Computed values

Calculations on strontium-doped Hf0.5Zr0.5O2 in the polar Pca2_1 phase, Sr on 6.25% of cation sites with compensating V_O on 3.12% of O sites ((001) film, εxx = εyy = +2%, single SQS cell (Hf15Zr15Sr2O62)) with r2SCAN+rVV10 yield an average Born effective charge of Sr of 2.62 e, an average Born effective charge of Hf of 5.19 e, an average Born effective charge of Zr of 5.25 e and an average Born effective charge of O of -2.61 e.